Computed values

BaZrS4 in C2/c, in the BaTiS4 lattice
functional: DFT (PBEsol)
remark: doubtful
hole effective mass mh* harmonically averaged over directions: 0.879 m₀

KAg2PCl6 in R3, +3% biaxial strain in the (0001) plane
functional: WC
remark: doubtful
hole effective mass mh* harmonically averaged over directions: 2.076 m₀

ordered Mg0.5Hg0.5GeP2 in I-4, uniaxial strain ∥ [001]: -2.4%
functional: PBEsol+D3
hole effective mass mh* harmonically averaged over directions: 0.265 m₀
strain energy Es: 1.958 meV atom⁻¹
longitudinal stress in uniaxial tension (+) or compression (−): -1.146 GPa

CuGaTi2S6 in R3
functional: r2SCAN meta-GGA
remark: doubtful
hole effective mass mh* harmonically averaged over directions: 0.780 m₀

6H-SiC in P63mc, +1.8% shear strain between [11-20] and [1-100]
functional: DFT-LDA
hole effective mass mh* harmonically averaged over directions: 0.732 m₀
observed: unstrained SiC (6H, P63mc): hole mass = 1 m_e

MgCu2SiSSe3 in Cm
functional: r2SCAN meta-GGA
hole effective mass mh* harmonically averaged over directions: 0.517 m₀

Al2NP in Pmn21
functional: HSE06 hybrid DFT
remark: doubtful
hole effective mass mh* harmonically averaged over directions: 0.402 m₀

ordered PbAgBiSe1.5S1.5 in Pm
functional: r2SCAN meta-GGA
hole effective mass mh* harmonically averaged over directions: 0.395 m₀

NaAlSe2 in I-42d, uniaxial strain ∥ [110]: -1.6%
functional: r2SCAN meta-GGA
hole effective mass mh* harmonically averaged over directions: 0.640 m₀
strain energy Es: 0.248 meV atom⁻¹
longitudinal stress in uniaxial tension (+) or compression (−): -0.192 GPa

S in P21/c, at 8 gigapascals
functional: r²SCAN+D3(BJ)
hole effective mass mh* harmonically averaged over directions: 0.950 m₀

Ga2SnGeO7 in Cm
functional: mBJ
remark: doubtful
hole effective mass mh* harmonically averaged over directions: 3.528 m₀

LiSr2AgP2 in Amm2
functional: r2SCAN meta-GGA
hole effective mass mh* harmonically averaged over directions: 0.235 m₀
relative energy vs. P-6m2 ordering: -0.253 meV atom⁻¹

CdAl2O4 in Imma, +4.5% biaxial strain parallel to (001)
functional: r2SCAN meta-GGA
hole effective mass mh* harmonically averaged over directions: 1.100 m₀
strain energy Es: 32.34 meV atom⁻¹
average in-plane normal stress (+ tensile, − compressive): 10.10 GPa

Ba3SrTa2O9 in P63/m, +2.4% biaxial strain in the (0001) plane, other dimensions held
functional: DFT (PBEsol)
remark: doubtful
hole effective mass mh* harmonically averaged over directions: 4.298 m₀

KNaMnH6 in P4/nmm
functional: r2SCAN meta-GGA
remark: doubtful
hole effective mass mh* harmonically averaged over directions: 1.994 m₀

ZrMo2O8 in C2/m, +0.8% uniaxial strain along [001]
functional: vdW-DF-cx
hole effective mass mh* harmonically averaged over directions: 2.190 m₀

CdSnCl6 in R-3
functional: MS0
remark: doubtful
hole effective mass mh* harmonically averaged over directions: 2.066 m₀

PdTeBr in C2/m
functional: TASK
remark: doubtful
hole effective mass mh* harmonically averaged over directions: 1.156 m₀

PbCd2SeTe2 in P3m1, at 2 GPa
functional: SCAN+rVV10
hole effective mass mh* harmonically averaged over directions: 0.325 m₀

Ba3Al2O6 in I4/mmm
functional: r2SCAN meta-GGA
hole effective mass mh* harmonically averaged over directions: 1.151 m₀

C6H16O14 in P-1, at 4 gigapascals
functional: rVV10
hole effective mass mh* harmonically averaged over directions: 1.960 m₀

ScIn2BN4 in R3m
functional: mTASK
hole effective mass mh* harmonically averaged over directions: 0.500 m₀

ordered Ge0.5Sn0.5Se0.25Te0.75 in C2/m
functional: r2SCAN meta-GGA
remark: doubtful: the gap is so narrow that the bands may be inverted
hole effective mass mh* harmonically averaged over directions: 0.032 m₀

C9Fe3O9Te2 in P-1, at 1 gigapascals
functional: rMS-RPBEl
remark: doubtful
hole effective mass mh* harmonically averaged over directions: 4.703 m₀